First-principles data

* (110)-oriented silicon with hydrogen surface termination outside the reaction site, band of the Si-H stretch of SiH bonded to three Si (the higher in wavenumber of 2 such; 3 modes per cell) at the reacting site after the step GaCl3(g) → GaCl2* + Cl* (at two bonded surface atoms (bare Si and bare Si)), computational cell 1.3 nm² in area: r2SCAN+rVV10 (remark: not checked against measurements; the product may have lower forms) IR band intensity per simulation cell (electric field along the surface normal) 12 km/mol
* a-SiO2 with 4.1 surface OH sites per nm², band of the O-H stretch of hydrogen-bonded OH bonded to Si (the lower in wavenumber of 2 such; one mode per cell) at the reacting site after the step O-H* + O-Hf(OH)3* → (O)2Hf(OH)2* + H2O (earlier: HfCl4 binds at O-H and loses Cl as HCl, then H2O replaces the grafted group's Cl with OH, releasing HCl (three times)), computational cell 1.5 nm² in area: DFT (PBEsol) (remark: not checked against measurements; one small patch, and a learned potential made the glass; the product may have lower forms; rough, from few k-points) IR band intensity per simulation cell (sum over both field directions parallel to the surface) 1900 km/mol
* a-InGaZnO4 with 6.9 surface OH sites per nm², band of the In-O stretch of OH bonded to Ga and In (mixed with the Ga-O stretch of OH bonded to Ga and In; one mode per cell) at the reacting site after the step O-H* + AlMe3 → O-AlMe2* + CH4, computational cell 1.2 nm² in area: r2SCAN+rVV10 (remark: not checked against measurements; one small patch, and a learned potential made the glass; the product may have lower forms; less sure, as it couples to atoms that were held) IR band intensity per simulation cell (electric field along the surface normal) 1.6 km/mol
* hydroxylated monoclinic HfO2(-111), with 2.3 terminal OH and 2.3 bridging OH per nm², band of the Al-O stretch of OH bonded to Al and Hf (mixed with the bend of OH bonded to Al and Hf; one mode per cell) at the reacting site after the step O-H* + AlMe3 → O-AlMe2* + CH4, 1.3 nm² cell: DFT (PBEsol) (remark: not checked against measurements; the product may have lower forms) IR band intensity per simulation cell (electric field along the surface normal) 7.5 km/mol
* (2×1)-O on Mo(110), 0.5 ML, threefold hollow adsorption, band of the in-plane vibration of H bonded to three Mo (mixed with the up-and-down vibration of H bonded to three Mo; the higher in wavenumber of 2 such; one mode per cell) at the reacting site after the step H2O → OH* + H* (H2O dissociates at a bond to H), computational cell 1.1 nm² in area: r2SCAN+rVV10 (remark: not checked against measurements; the product may have lower forms) IR band intensity per simulation cell (electric field along the surface normal) 1.0 km/mol
* β-Si3N4(0001) (NH2: 6.0 nm⁻², NH: 6.0 nm⁻²), band of the symmetric N-C stretch of CH3 bonded to N (2 modes per cell) at the reacting site after the step N-H* + HfCp(NMe2)3 → N-Hf(C5H5)(NMe2)2* + HNMe2, computational cell 1.5 nm² in area: r2SCAN+rVV10 (remark: not checked against measurements; the product may have lower forms) IR band intensity per simulation cell (electric field along the surface normal) 10 km/mol
* 2×1-reconstructed (100) face of germanium with each row consisting of identically oriented OH–Ge–Ge–H dimers, band of the Ge-O stretch of O bonded to Ge and Si (mixed with the Si-O stretch of O bonded to Ge and Si; one mode per cell) at the reacting site after the step O-H* + SiMe3(NMe2) → O-SiMe3* + HNMe2, computational cell 1.3 nm² in area: r2SCAN+rVV10 (remark: not checked against measurements; the product may have lower forms) IR band intensity per simulation cell (electric field along the surface normal) 2.5 km/mol